Simulation summary

With r²SCAN+D3(BJ), we obtain for a neutral missing selenium atom in SnZrS3Se [Cm, #8] (36-atom simulation cell) a mean outward shift of the defect site's first shell of neighbours of 0.280 Å and a largest shift of a host atom of 0.299 Å.
With DFT-r2SCAN, we obtain for a neutral Te-on-Se antisite (next to 6 Pb) in Pb3SnSe2Te2 [R3m] (32-atom cell) a mean outward shift of the defect site's first shell of neighbours of 0.092 Å and a largest shift of a host atom of 0.116 Å.
Calculations on a neutral W-on-Ta antisite in Ta3W4Mo [R3] (32-atom cell) with DFT-r2SCAN yield a mean outward shift of the defect site's first shell of neighbours of -0.011 Å and a largest shift of a host atom of 0.034 Å.
Calculations on a neutral Ga vacancy (next to 4 P) in Ga2NP [P-4m2] (32-atom cell) with DFT-r2SCAN yield a mean outward shift of the defect site's first shell of neighbours of -0.292 Å and a largest shift of a host atom of 0.304 Å.
Calculations on a neutral Ta-on-Hf antisite in HfTaC2 [R-3m] (28-atom cell) with DFT-r2SCAN yield a mean outward shift of the defect site's first shell of neighbours of -0.030 Å and a largest shift of a host atom of 0.030 Å.
With DFT-r2SCAN, we obtain for a neutral germanium-on-tin antisite in SnGeSi6 [P3m1, #156] (32-atom simulation cell) a mean outward shift of the defect site's first shell of neighbours of -0.122 Å and a largest shift of a host atom of 0.147 Å.
Calculations on a neutral missing niobium atom (site 2 of 5) in SnNb14Ta [P4/mmm, #123] (32-atom simulation cell) with DFT-r2SCAN yield a mean outward shift of the defect site's first shell of neighbours of -0.119 Å and a largest shift of a host atom of 0.157 Å.
With DFT-r2SCAN, we obtain for a neutral O vacancy (site 8 of 8) in Mg2CdZn5O8 [R3m] (48-atom cell) a mean outward shift of the defect site's first shell of neighbours of -0.240 Å and a largest shift of a host atom of 0.296 Å.